Computed values

crystal; system; theory; remark; result
amorphous SiO2 bearing 4.1 OH groups per square nanometer; Ga atom (bonded to 3 O of the surface) of the adsorbed product of the step O-H* + (O)2GaEt* → (O)3Ga* + C2H6 (earlier: GaEt3 binds at O-H and loses Et as C2H6, then the grafted group loses Et as C2H6 to another O-H), adsorption density 0.69 nm⁻²; PBEsol ΔSCF on r2SCAN+rVV10 geometries; "not checked against measurements; one small patch, and a learned potential made the glass; the surface is metastable, as it has a lower form; the product may have lower forms"; core-level Ga 2p3/2 binding-energy shift (relative to Ga bonded to 3 C in gaseous GaEt3) 2.36 eV
bare Al(110) following fluorine adsorption, 4.4 × 10¹⁴ cm⁻² F added; reaction HF(g) → F(surface) + 1/2 H2(g), 0.90 nm² surface cell; rev-vdW-DF2//r2SCAN+rVV10; "r2SCAN+rVV10 missed its lab check; a rebuilt layer, which a real surface needn't reach"; average reaction energy from zero to this coverage -1.80 eV
adsorbed (CH3)3CN on the Si-terminated (112) surface of tetragonal WSi2; surface cell area 1.66 nm²; r2SCAN+rVV10//rev-vdW-DF2; not checked against measurements; "average formation energy per adsorbate at a coverage of 0.6 nm⁻², relative to gas-phase CH4, NH3 and H2 1.99 eV; average formation energy per adsorbate at a coverage of 1.2 nm⁻², relative to gas-phase CH4, NH3 and H2 2.04 eV; average formation energy per adsorbate at a coverage of 1.8 nm⁻², relative to gas-phase CH4, NH3 and H2 2.09 eV; average formation energy per adsorbate at a coverage of 2.4 nm⁻², relative to gas-phase CH4, NH3 and H2 2.12 eV; average formation energy per adsorbate at a coverage of 4.2 nm⁻², relative to gas-phase CH4, NH3 and H2 2.90 eV"
amorphous Si3N4 with 4.3 NH2 and 4.3 NH per nm²; "reaction C6H5S* + H* → PhSH at a full inhibitor layer of benzenethiol (bound by PhSH + NH2* → C6H5S* + NH3; 3.4 per nm²), 1.16 nm² cell"; transition-state theory on r2SCAN+rVV10; "this method missed its lab check on layers' densities and losses; its edge-sharing tetrahedra may be unusually reactive; one patch of a glass that a learned potential made; the slab has a lower form; with estimated vibrations"; "Ea for desorption of the gaseous product (Arrhenius, 250 °C) 0.72 eV; log10 of the prefactor of desorption of the gaseous product in s⁻¹ at 250 °C 16.8; log10 of the desorption rate constant of the gaseous product in s⁻¹ at 250 °C 9.9"
aminated (001) facet of monoclinic HfO2 with bridge sites occupied by NH2 at 3.8 groups/nm² and OH at 3.8 groups/nm²; "reaction BuSH → SBu* + H* (by S-H scission; BuSH = butanethiol), supercell area 1.06 nm², p_gas = 10 Pa"; transition-state theory on rev-vdW-DF2//r2SCAN+rVV10; "this method missed its lab check on sticking probabilities; the slab has a lower form; with estimated vibrations"; log10 of the forward rate constant from the adsorbed state (s⁻¹) at 250 °C 10.3
aqueous [Al(C4H2O4)(H2O)4]⁺; "octahedral, singlet, ligand bound by 2 carboxyl O; ligand, in any protonation state: maleate"; B3LYP-D4/C-PCM with 12 explicit outer waters; -; "⟨r(Al–O_carboxyl)⟩ 1.851 angstrom; mean bond length ⟨Al–Ow⟩ 1.923 angstrom; no. of H-bonds donated to outer H₂O 8; no. of H-bonds accepted from outer H₂O 3"
reaction NbCl5(g) + SiHCl3(g) → Nb(SiCl3)Cl4(g) + HCl(g); -; CCSD(T)//ωB97X-D3(BJ); "not checked against measurements; its basis overbinds saddles with such heavy atoms, so the barrier is probably too low"; Δ‡H at 298 K (singlet PES, referenced to separated reactants) 132.4 kJ mol⁻¹
non-crystalline SiOCN with 11 atom % H (represented by Si40O40N18C10H14); reaction Si-N + NH3 → Si-NH2 + H-N of one molecule with one Si-N bond, at one 1.75 Å bond picked for a low transition state and for a low product, with the attacked Si bonded to 2 O and 2 N, and the leaving N to 3 Si at angles of 125° and 126° to the bond; PBE0-D3(BJ) on r2SCAN+rVV10 geometries; "not checked against measurements; the glass is a bond-switching model"; energy of the unreacted molecule adjacent to the bond vs. the isolated molecule and guest-free glass -0.66 eV
the reaction cyclo[C(CH2CH3)(O)CHCHCHCHCH]* → CH3CH2C(O)CHCHCHCHCH* on Mo(110); -; r2SCAN+rVV10//rev-vdW-DF2; not checked against measurements; energy of reaction with all species adsorbed separately -0.56 eV
H/Si(110) surface, H-covered everywhere but the reaction site; reaction SiH3Cl(g) → SiH3* + Cl* (dissociative adsorption) at two bonded surface atoms (bare Si and bare Si), 1.25 nm² surface cell; HSE06-D3(BJ)//r2SCAN+rVV10 with a ωB97M-V cluster correction; not checked against measurements; "E_ads of the unreacted molecule (negative = bound) -0.50 eV; reaction energy from separated reactants to product -2.44 eV"
clean C54-TiSi2(001); "O atom (bonded to Ru, and to Ti of the surface; one of 2 alike) of intact adsorbed RuO4, adsorption density 0.64 nm⁻²"; RPBE ΔSCF on r2SCAN+rVV10 geometries; "not checked against measurements; the thin slab distorts; the surface is metastable, as it has a lower form; partly dissociated, with a bond stretched by over 18%; at best metastable, as a reacted form is lower; a bond of the surface opens"; ΔBE(O 1s) vs. O bonded to Ru in RuO4(g) (adsorbate-free surface work function Φ added) -6.19 eV
N on O's site in amorphous InGaZnO4 (cooled at 270 K/ps); at an O site originally bonded to Ga at 1.88 Å, In at 2.08 Å, Zn at 2.28 Å, In at 2.36 Å; r2SCAN; "a learned potential made the glass; not checked against measurements, and a related check on crystals missed; a single hole may be bound too weakly; one site in one model; includes a lasting rearrangement of the glass"; "donor level (+/0) below Ec 1.14 eV; donor level (+/0) above Ev 0.34 eV"